{"formula": "4H-SiC", "case": "Mg_{Si}, 4H polytype, charge 0, C3v symmetry, local vibrational mode: the 2nd highest of 3, mostly of atoms other than the defect's Mg, 2-fold degenerate, in a phonon gap", "xc": "DFT (r2SCAN)", "remark": "its lab check passed, but had no case like this", "harmonic wavenumber [cm-1]": 661, "harmonic wavenumber (96-site cell, one k-point) [cm-1]": 652, "harmonic wavenumber (²⁶Mg in place of ²⁴Mg at the defect's Mg) [cm-1]": 660}
{"formula": "amorphous HfO₂ with fluorine, reconstructed", "case": "recoil ejection of F from the surface, outermost F atom with 1 F-Hf bond to the surface, recoil along the outward surface normal, 1.19 nm² cell, 0 K", "xc": "r2SCAN molecular dynamics", "remark": "not checked against measurements; the fragment may still share charge with the slab where its flight was stopped; a learned potential made the glass", "outward kinetic energy left to the F once it has escaped (estimated after a recoil of 7.929 eV) [eV]": 0.10}
{"formula": "CH₃N* → CH₃* + N* on the Al-terminated NiAl(100) surface", "xc": "rev-vdW-DF2", "remark": "not checked against measurements", "reaction energy (each species adsorbed separately) [eV]": -0.91}
{"formula": "bare a-Al₂O₃", "case": "surface Al atom (bonded to 4 O; 2.4 Å below the adsorbate-free surface's top heavy atom) beside reacted ZnEt2 (split into C2H5Zn (on O) and C2H5 (on Al)), θ = 0.90 nm⁻²", "xc": "r2SCAN ΔSCF on r2SCAN+rVV10 geometries", "remark": "its lab check passed, but had no case like this; one small patch, and a learned potential made the glass; its calibration, in a metal, may not carry over; other products may be lower", "core-level Al 2p3/2 binding energy (from the vacuum level of the adsorbate-free surface, calibrated to one measured line) [eV]": 80.38}
{"formula": "NiSi2", "sg": "Fm-3m", "case": "fluorite-type structure, in tension along [111], other stresses relaxed", "xc": "DFT (r2SCAN)", "Young's modulus (at small strain) [GPa]": 254}
{"formula": "hydroxylated α-cristobalite SiO₂(101) (single silanols, 4.9 OH/nm²)", "case": "reaction O-Al(iBu)2* + H2O → O-Al(iBu)(OH)* + isobutane (co-reactant's ligand exchange; following O-H* + Al(iBu)3 → O-Al(iBu)2* + isobutane; the grafted Al is bonded to one O and one OH of the surface), periodic cell with a 1.63 nm² cross section", "xc": "r2SCAN+rVV10", "length of the new Al-O bond in the product [Å]": 1.70, "length of the new H-O bond in the product [Å]": 0.99}
{"formula": "GaN", "case": "Fᵢ-V_{Ga} associate, spin magnetic moments of 1 and 2 μB in charge states +1 and 0, respectively", "xc": "DFT (r2SCAN)", "remark": "the spin is unsure; may be a broken-symmetry spin state; the same atoms are lower as another defect; such barriers missed their lab check, and real ones can be far lower", "classical capture barrier from the configuration-coordinate curves (electron capture at charge +1) [eV]": 2.09, "Marcus capture barrier (electron capture at charge +1) [eV]": 1.74, "classical capture barrier from the configuration-coordinate curves (hole capture at charge 0) [eV]": 0.02, "Marcus capture barrier (hole capture at charge 0) [eV]": 0.02}
{"formula": "antiparallel bilayer of H-WTe2 in AbA BaB stacking", "case": "registry given bottom first, anions in caps", "xc": "rev-vdW-DF2", "remark": "not checked against measurements", "valence band maximum relative to the vacuum above [eV]": -4.857, "conduction band minimum relative to the vacuum above [eV]": -3.842}
{"formula": "gaseous TeH(vinyl)", "case": "name: hydrido(vinyl)tellurium", "xc": "binary-encounter-Bethe (BEB) theory on G0W0 levels//ωB97X-D3(BJ)", "remark": "not checked against measurements", "total electron-impact ionization cross section at 70 eV [Å²]": 11.2, "total electron-impact ionization cross section at 100 eV [Å²]": 10.4, "total electron-impact ionization cross section at 200 eV [Å²]": 7.75, "total electron-impact ionization cross section at 500 eV [Å²]": 4.33, "total electron-impact ionization cross section at 1000 eV [Å²]": 2.58}
{"formula": "the reaction CCHCHCO* → CHCHC* + CO* on Pt(111)", "xc": "rev-vdW-DF2", "C-C distance in the transition state (breaking bond) [Å]": 2.10, "magnitude of the transition state's imaginary frequency (rigid slab) [cm-1]": 562, "net Bader charge on the adsorbate in the transition state [e]": -0.26, "zero-point correction to the forward barrier [eV]": -0.10}
{"formula": "β-Si₃N₄", "case": "Cd_{Si}, charge -1, spin 1/2, about Cs symmetry, nucleus: Si with 4 N at 1.64 to 1.77 Å, 3.61 Å from the atom with the most spin, mean of 2 alike", "xc": "r2SCAN on HSE06 geometries", "remark": "the isotropic part lacks core polarization", "isotropic ²⁹Si hyperfine coupling a [MHz]": 3.84, "axial ²⁹Si hyperfine coupling b (A∥ = a + 2b) [MHz]": -0.33}
{"formula": "decomposition of N₂H₄* to NH₂NH* + H* on the (10-15) surface of ruthenium precovered with ethylbenzene at 1.8 molecules per square nanometer", "case": "1.69 nm² cell, PhEt: ethylbenzene", "xc": "r2SCAN+rVV10//rev-vdW-DF2", "remark": "the same calculation in rev-vdW-DF2 missed its lab check on clean surfaces' barriers", "activation barrier from the adsorbed reactant [eV]": 0.71, "reverse activation barrier from the separately adsorbed products [eV]": 1.65}
{"formula": "CH₂CCH* dissociation to CHCCH* + H* at the (100) surface of rhodium", "xc": "harmonic transition-state theory on optB88-vdW//rev-vdW-DF2", "remark": "the same calculation in rev-vdW-DF2 missed its lab check on barriers", "log10 of the forward rate constant in s⁻¹ (200 °C)": 4.9, "log10 of the forward rate constant in s⁻¹ (300 °C)": 6.4, "log10 of the forward rate constant in s⁻¹ (400 °C)": 7.4, "log10 of the backward rate constant in s⁻¹ (300 °C, per site at unit coverages)": 7.2}
{"formula": "MoOBr₃* → MoOBr₂* + Br* on the Si-terminated Mo₅Si₃(110) surface", "xc": "rev-vdW-DF2", "remark": "the barrier may be too low, as DFT didn't follow the whole path", "Mo-Br distance in the transition state (breaking bond) [Å]": 3.46, "magnitude of the transition state's imaginary frequency (rigid slab) [cm-1]": 48, "net Bader charge on the adsorbate in the transition state [e]": -1.65, "zero-point correction to the forward barrier [eV]": -0.01}
{"formula": "aqueous species Zr(C₂H₃O₂)(OH)₂(H₂O)₅⁺", "case": "dodecahedral, singlet, ligand bound by 1 carboxyl O; ligand, in any protonation state: acetate", "xc": "B3LYP-D4/C-PCM with no outer waters", "bond length from Zr to the ligand's carboxyl O [Å]": 2.191, "shortest bond length from Zr to hydroxide [Å]": 2.014, "longest bond length from Zr to hydroxide [Å]": 2.028, "shortest bond length from Zr to water [Å]": 2.318, "longest bond length from Zr to water [Å]": 2.410}
{"formula": "reaction MoBr* + H* → Mo* + HBr* on Mo/Si-terminated tetragonal MoSi2(110)", "xc": "harmonic transition-state theory on optB88-vdW//rev-vdW-DF2", "remark": "the same calculation in rev-vdW-DF2 missed its lab check on barriers; a lower path, on which other bonds change too, may exist", "log10 of the forward rate constant in s⁻¹ (200 °C, per site at unit coverages)": -9.5, "log10 of the forward rate constant in s⁻¹ (300 °C, per site at unit coverages)": -5.6, "log10 of the forward rate constant in s⁻¹ (400 °C, per site at unit coverages)": -2.9, "log10 of the backward rate constant in s⁻¹ (300 °C, per site at unit coverages)": 11.3}
{"formula": "zircon-type HfSiO₄", "case": "W_{Si}, best-case growth conditions for incorporation, μ_W = -0.04 eV and μ_Si = -3.03 eV with the elemental standard states as zero", "xc": "r2SCAN with HSE06 band edges", "remark": "not checked against measurements", "formation energy with Fermi level at valence band top (charge +2) [eV]": -4.45, "formation energy with Fermi level at valence band top (charge +1) [eV]": -1.07, "formation energy with Fermi level at valence band top (charge 0) [eV]": 3.28, "formation energy with Fermi level at valence band top (charge -1) [eV]": 8.81, "formation energy with Fermi level at valence band top (charge -2) [eV]": 15.10, "formation energy with Fermi level at valence band top (charge -3) [eV]": 20.93}
{"formula": "metal-ferroelectric-metal stack of (001)-oriented P4mm BaTiO₃ and Pt(001) electrodes at zero bias", "case": "17 cation planes thick, ending in BaO, fcc Pt strained to fit the film, abrupt single-domain model, with La in place of all the outermost cations at its top interface, polarized away from the top interface, reached by spontaneous reversal from the opposite polarity", "xc": "RPBE on r2SCAN+rVV10 geometries", "remark": "not checked against measurements", "out-of-plane electric field in the film (negative if it opposes the polarization) [MV/cm]": 0.3}
{"formula": "wurtzite AlN", "sg": "P63mc", "case": "B on Al's site next to B on Al's site, charge +1, spin 1/2, about C1 symmetry, nucleus: N with 1 B at 1.60 Å and 2 Al at 1.94 to 1.96 Å, with the most spin", "xc": "hybrid DFT (HSE06)", "principal ¹⁴N hyperfine value (smallest in size) [MHz]": -9.55, "principal ¹⁴N hyperfine value (middle in size) [MHz]": -9.85, "principal ¹⁴N hyperfine value (largest in size) [MHz]": 103, "core-polarization part of the isotropic ¹⁴N hyperfine coupling [MHz]": -37.7}
{"formula": "bare CoSi₂(111) slab whose topmost trilayer is Si–Co–Si", "case": "surface Si atom (bonded to 3 Co and 2 Si, and to Cl of the adsorbate; level with the adsorbate-free surface's top heavy atom; one of 2 alike) beside intact adsorbed MoCl5, θ = 0.91 nm⁻²", "xc": "PBEsol ΔSCF on r2SCAN+rVV10 geometries", "remark": "its lab check passed, but had no case like this; at best metastable, as a reacted form is lower", "core-level Si 2p3/2 binding energy (from the Fermi level, calibrated to one measured line) [eV]": 99.36, "core-level Si 2p3/2 binding-energy shift (relative to the substrate's own line) [eV]": -0.21}
{"formula": "cleavage of adsorbed SiN(C(CH₃)(NCH₃))(CH₃) into surface-bound N,N'-dimethylacetamidinate and Si* on the (0001) face of cobalt", "case": "Me-amd: N,N'-dimethylacetamidinate", "xc": "optB88-vdW//rev-vdW-DF2", "remark": "not checked against measurements", "reaction energy (each species adsorbed separately) [eV]": 0.01}
{"formula": "amorphous In-Ga-O with In:Ga = 1:1", "case": "Ga atom (with a share of the trapped electrons; neighbours O at 1.86, 1.89 and 1.95 Å; nearest metal In at 2.95 Å; 1.62 Å from the defect) at an O vacancy (charge 0; the missing O was bonded to 2 In and 1 Ga; nearest metals Ga at 1.6 Å, In at 2.0 Å, In at 2.3 Å, In at 3.6 Å and In at 3.7 Å)", "xc": "DFT (r2SCAN)", "remark": "such values missed their lab check; a learned potential made the glass", "quadrupole coupling C_Q of ⁷¹Ga [MHz]": -16.4, "field-gradient asymmetry η": 0.70}
{"formula": "the reaction MoOCl3* + Al* → MoOCl2* + AlCl* on Mo(110) precovered with 14.3 Al per nm²", "case": "1.12 nm² cell", "xc": "harmonic transition-state theory on r2SCAN+rVV10//rev-vdW-DF2", "remark": "the same calculation in rev-vdW-DF2 missed its lab check on clean surfaces' barriers; it may split as it lands; may be too fast, as any rise to the separated fragments isn't counted", "log10 of the forward rate constant in s⁻¹ (200 °C, per site at unit coverages)": 4.9, "log10 of the forward rate constant in s⁻¹ (300 °C, per site at unit coverages)": 6.4, "log10 of the forward rate constant in s⁻¹ (400 °C, per site at unit coverages)": 7.4}
{"formula": "cubic RuTi", "sg": "No. 221", "case": "rhenium diffusion via vacancies, Ti-site substitutional–vacancy pair, vacancy also on the Ti site", "xc": "PBEsol on r2SCAN geometries", "remark": "not checked against measurements; may not be converged with the cell's size", "solute-vacancy binding energy (positive if they attract) [eV]": 0.24}
{"formula": "Zn₂SnO₄ (P₄₁₂₂) doped to 1.5×10²¹ cm⁻³ with Hf on the Sn sublattice (12.5% of sites)", "case": "neutral dopants in a periodic supercell, undoped r2SCAN lattice parameters, without SOC", "xc": "LAK on r2SCAN geometries", "remark": "not checked against measurements", "dopant scattering potential for electrons (rms matrix element times cell volume, between states 0.81 Å⁻¹ apart and 1.69 eV from the band edge) [eV Å³]": 43}
{"formula": "atomic C adsorbed on Si-terminated NbSi2(10-12) precovered with 13.7 Si per nm²", "case": "1.53 nm² cell", "xc": "rev-vdW-DF2", "remark": "the layer has a lower arrangement that the search missed", "net Bader charge on the adsorbate [e]": -2.62, "work function change on adsorption [eV]": -0.05, "highest harmonic wavenumber of the adsorbate [cm-1]": 738}
{"formula": "beta-Ga₂O₃", "case": "V_{O}-Zn_{Ga} associate, charge +1, on the O site with 3 Ga at 1.84 to 1.94 Å and the Ga site with 4 O at 1.84 to 1.87 Å, atom: Ga with 5 O at 1.89 to 2.02 Å, 2.2 Å from the defect", "xc": "HSE06 ΔSCF on r2SCAN geometries", "remark": "such values missed their lab check, which had only other elements", "core-level Ga 2p binding-energy shift (relative to the same site in the perfect crystal) [eV]": 0.94, "core-level Ga 2p binding-energy shift (relative to the mean over Ga's sites in the perfect crystal) [eV]": 0.90}
{"formula": "amorphous hydrogenated silicon with 10 at.% hydrogen content (simulated as H₁₂Si₁₀₈)", "case": "reaction Si-Si + HCl → Si-Cl + H-Si of one molecule with one Si-Si bond, at one 2.29 Å bond picked as typical, with the attacked Si bonded to 1 H and 3 Si, and the leaving Si to 4 Si at angles of 103°, 113° and 123° to the bond, at the transition state", "xc": "r2SCAN+rVV10", "remark": "a learned potential made the glass; the attacked bond doesn't fully break", "Bader charge of the attacked Si [e]": 0.38, "Bader charge of the leaving Si [e]": -0.09, "Bader charge of the molecule's Cl [e]": -0.55, "Bader charge of the transferred H [e]": -0.23}
{"formula": "otherwise Cl-terminated Si(001)-(2×1)", "case": "reaction C2H2(g) → C2H2* (addition to dangling bonds; one C atom bonds to each site) at the two atoms of one dimer (bare Si and bare Si), periodic cell with a 2.36 nm² cross section", "xc": "r2SCAN+rVV10", "remark": "not checked against measurements", "adsorption energy before reaction (negative if bound) [eV]": -0.82, "reaction energy (from the separated reactants to the product) [eV]": -3.30}
{"formula": "amorphous Ga-Zn-O with Ga:Zn = 1:5", "case": "in the absence of defects", "xc": "DFT (r2SCAN)", "remark": "such values missed their lab check; a learned potential made the glass", "mean size of the quadrupole coupling C_Q of ¹⁷O (mean over 7 quenched samples) [MHz]": 3.01, "mean size of the quadrupole coupling C_Q of ¹⁷O (lowest of 7 quenched samples) [MHz]": 2.86, "mean size of the quadrupole coupling C_Q of ¹⁷O (highest of 7 quenched samples) [MHz]": 3.09, "scatter (1σ) of the mean size of the quadrupole coupling C_Q of ¹⁷O (over 7 quenched samples) [MHz]": 0.08, "mean size of the quadrupole coupling C_Q of ⁶⁷Zn (mean over 7 quenched samples) [MHz]": 22.3, "mean size of the quadrupole coupling C_Q of ⁶⁷Zn (lowest of 7 quenched samples) [MHz]": 21.1}
{"formula": "product complex of the gas-phase protolysis RuCp2 + HBr → RuCpBr + CpH", "case": "spin multiplicity 1", "xc": "ωB97M-V//ωB97X-D3(BJ)", "remark": "not checked against measurements", "enthalpy at 298 K relative to the separated reactants [kJ/mol]": 34.5}
{"formula": "cassiterite (SnO₂)", "case": "Ca_{Sn}, charge -1, spin 1/2, about Cs symmetry, nucleus: Sn with 6 O at 2.06 to 2.08 Å, 3.58 Å from the atom with the most spin", "xc": "DD-PBE0 on HSE06 geometries", "remark": "the isotropic part lacks core polarization", "isotropic ¹¹⁹Sn hyperfine coupling a [MHz]": 12.0, "axial ¹¹⁹Sn hyperfine coupling b (A∥ = a + 2b) [MHz]": -0.49}